| compound | case | method | remark | C_Q(²H) [MHz] | electric field gradient asymmetry parameter |
|---|---|---|---|---|---|
| a-GaZnO (Ga:Zn = 1:1) | H atom (of a hydroxyl; nearest O at 0.973 and 1.85 Å; its O has Ga at 1.90 Å (which has 5 O), Zn at 2.02 Å (4 O)) at interstitial H (charge +1; as a hydroxyl; nearest metals Ga at 2.4 Å, Ga at 2.4 Å, Zn at 2.5 Å, Zn at 2.6 Å and Zn at 2.9 Å) | LAK on r2SCAN geometries | such values missed their lab check, which had only other elements; a learned potential made the glass | 0.263 | 0.08 |